DFT results

tetragonal Cu2 Mo1 Pt3 in P4/mmm, (110) surface plane, 11.7 Å film by vdW-DF → DOS near EF (about ±0.2 eV) 0.821 states/eV per atom
Ti2HfCN2 in P-3m1 by PET-OMAD-S (machine-learned potential) → ΔHf -1.63 eV per atom
monoclinic scandium disilicide in C2/c, W replacing Sc, 1 in 16 by MS-B86bl (remark: doubtful: it includes the strain energy of another functional's geometry) → substitution energy E_sub 1.12 eV
rhombohedral Ag1 Br3 in R-3m by DFT (PBEsol) → ΔHf -0.32 eV per atom
tetragonal ordered Ta2W2.5Mo0.5 in P4/mmm by DFT (PBEsol) → stiffness matrix element C33 439.3 GPa, stiffness matrix element C44 94.05 GPa, ν (Hill average) 0.332, longitudinal sound velocity vl (polycrystalline) 4.807 km s⁻¹, S-wave velocity of the polycrystalline material 2.412 km s⁻¹, Debye characteristic temperature from elastic data 317.7 K
Hg5 Mn2, (100)-cut slab, about 10 Å thick by hybrid DFT (HSE06) → calculated bandgap 0.00 eV
triclinic Ag6 Au2 Mn1 in P-1 by DFT (PBEsol) → total magnetic moment per atom 0.47 μB/atom
cubic Ca1 Co1 H6 Na1 in F-43m, (110) surface plane, 7.3 Å film by hybrid DFT (HSE06) → specific surface energy 0.59 J m⁻²
Co2AuCu3Sn6 in P312, Fe substituting for Co (next to 2 Cu and 6 Sn), 1 in 6 by PBEsol+DMFT → largest lasting magnetic moment of any d shell in the paramagnetic regime 1.145 Bohr magnetons, largest instantaneous d-shell magnetic moment 1.949 Bohr magnetons
Zn6Hg2S6TeSe in Imm2 by PET-OMAD-S (machine-learned potential) → S-wave velocity of the polycrystalline material 2.113 km s⁻¹, Debye characteristic temperature from elastic data 251.5 K
double perovskite barium holmium niobate, (110) surface plane, 5.9 Å film by DFT (PBEsol) → mean nearest-neighbor separation 2.097 Å, geometric slab thickness excluding atomic radii 5.089 Å, smallest interatomic separation 1.827 Å
Co2C in Pnnm, (110) surface, 12.2 Å film by BEEF-vdW → total magnetic moment per atom 0.19 μB/atom
tetragonal Ag1 Cr1 Pd2 in P4/mmm by PBEsol+DMFT → largest lasting magnetic moment of any d shell in the paramagnetic regime 4.375 Bohr magnetons, largest instantaneous d-shell magnetic moment 4.457 Bohr magnetons
tetragonal Ir3 Si1 in I4/mcm, In replacing Ir (13-fold site), 1 in 24 by DFT (PBEsol) → substitution energy E_sub 1.32 eV
rhombohedral Bi1 Br6 Li2 Na1 in R3, neutral Bi on the Li site (site 1 of 2), 40-atom cell by DFT (r2SCAN) → calculated width of the largest electronic gap close to EF 2.279 eV, calculated gap between the highest occupied and lowest unoccupied levels 2.279 eV
orthorhombic Ag2 Ba1 Hf1 Se4 in I222 by hybrid DFT (HSE06) → calculated Eg (direct) 2.028 eV
orthorhombic Ca1 Ir1 Sr2 in Pnma, (010) surface plane, 14.5 Å film by DFT (r2SCAN) → mean nearest-neighbor separation 2.962 Å, geometric slab thickness excluding atomic radii 13.19 Å, smallest interatomic separation 2.806 Å
Co1 Pt1 Se4, 2D sheet by DFT (PBEsol) → DOS near EF (about ±0.4 eV) 0.788 states/eV per atom
orthorhombic Cu5 Pt1 Zn6 in Immm by MACE-MPA-0 (machine-learned potential) (remark: without LO-TO splitting) → top zone-centre optical mode 193 cm^-1
rhombohedral Ba4 Br1 F1 N2 in R-3m by r2SCAN+rVV10 → calculated width of the largest electronic gap close to EF 1.156 eV, calculated gap between the highest occupied and lowest unoccupied levels 1.156 eV
SrScAgSSe2 in Cmcm, (110) surface, 7.7 Å film by DFT (r2SCAN) → ionisation energy 5.06 eV
barium vanadium sulfide, (110)-cut slab, about 11 Å thick, with O for the outermost S by DFT (r2SCAN) → largest atomic spin magnetic moment 1.147 Bohr magnetons
Hf3Zr3Ti2N8 in Cm, neutral N vacancy (next to 2 Ti and 4 Zr), 48-atom cell by rev-vdW-DF2 → DOS near EF (about ±0.4 eV) 0.375 states/eV per atom
Hf2Ni9Al in P4/mmm by DFT (PBEsol) → unit-cell parameter a 3.643 Å, lattice constant c 10.78 Å
orthorhombic ordered CoGa0.25Al0.75 in Pmmm, neutral Co vacancy (next to 4 Al and 4 Ga), 32-atom cell by hybrid DFT (HSE06) → DOS near EF (about ±0.4 eV) 0.194 states/eV per atom
hexagonal Al1 C2 V3 in P63/mmc, neutral H interstitial, 48-atom cell, from the pure elements by MS-B86bl (remark: doubtful: it includes the strain energy of another functional's geometry) → defect formation enthalpy ΔHf 0.60 eV
LaPd4Sn2 in P42/mnm by HISS → calculated bandgap 0.00 eV
cubic Ir1 Sn2 in Fm-3m by AM05 → DOS near EF (about ±0.4 eV) 0.447 states/eV per atom
trigonal Ba3 Hf2 In1 O9 in P-3m1, Sr replacing Ba (site 1 of 2), 1 in 6 by hybrid DFT (HSE06) → DOS near EF (about ±0.4 eV) 0.629 states/eV per atom
monoclinic Al1 Br1 I2 in Cm, neutral Al self-interstitial, 36-atom cell, from the pure elements by rVV10 → defect formation enthalpy ΔHf 2.13 eV
orthorhombic N3 Sc2 Y1 in Cmcm by hybrid DFT (HSE06) → average volume per atom 14.5 Å3/atom
monoclinic NaH3N2C2O3 in P21/m by r2SCAN+D4 → calculated gap between the highest occupied and lowest unoccupied levels 2.293 eV